Simulation summary

According to HSE06 on r2SCAN geometries, an In atom (bonded to 6 O; 3.00 Å from the defect) at an O vacancy holding two H (charge 0; as two H on metals; the missing O was bonded to 4 In; nearest metals In at 1.9 Å, In at 2.1 Å, In at 2.4 Å, In at 2.6 Å and In at 3.4 Å) in amorphous In-Zn-O with In:Zn = 2:1 (remark: such values missed their lab check, which had only other elements; a learned potential made the glass) has a ¹¹⁵In NMR quadrupolar coupling parameter C_Q of 159 MHz.
According to LAK on r2SCAN geometries, an In atom (bonded to 6 O; 3.80 Å from the defect) at an O vacancy holding one H (charge +1; as H on metal; the missing O was bonded to 2 In and 2 Ga; nearest metals In at 1.9 Å, Ga at 2.0 Å, In at 2.1 Å, Ga at 2.9 Å and Ga at 3.6 Å) in amorphous In-Ga-O with In:Ga = 2:1 (remark: such values missed their lab check, which had only other elements; a learned potential made the glass; includes a lasting rearrangement of the glass) has a ¹¹⁵In NMR quadrupolar coupling parameter C_Q of 213 MHz.
At the r2SCAN meta-GGA level, an In atom (bonded to 6 O; to 7 O without the defect; 3.49 Å from the defect) at interstitial H (charge -1; as H on metal; nearest metals In at 1.9 Å, In at 2.0 Å, In at 2.7 Å, In at 2.9 Å and In at 3.5 Å) in amorphous 4:1:1 indium-gallium-zinc oxide (remark: such values missed their lab check, which had only other elements; a learned potential made the glass; usually not the lowest form at this charge) shows a ¹¹⁵In NMR quadrupolar coupling parameter C_Q of -236 MHz and an asymmetry parameter η of the electric field gradient tensor of 0.64.
At the HSE06 on r2SCAN geometries level, an In atom (bonded to 6 O; to 7 O without the defect; 3.25 Å from the defect) at an O vacancy with one H 3.7 Å away (charge -1; as H on metal; the missing O was bonded to 2 In and 1 Ga; the metals nearest to the vacant site are In at 2.0 Å, In at 2.0 Å, In at 3.4 Å, In at 3.4 Å and In at 3.5 Å) in amorphous In-Ga-O with In:Ga = 3:1 (remark: such values missed their lab check, which had only other elements; a learned potential made the glass; metals trap two of the electrons, and in HSE06 such forms are almost never as stable as charge +1) shows a ¹¹⁵In NMR quadrupolar coupling parameter C_Q of 166 MHz.